Simulation summary

r2SCAN+U predicts that Ga$_{2}$V$_{2}$O$_{7}$ (C2/c) (remark: without LO-TO splitting) has a top optical phonon of 890 cm-1.

r²SCAN predicts that AgRuTeO$_{6}$ (P$\bar{3}$1c) (remark: without LO-TO splitting) has a top optical phonon of 653 cm-1.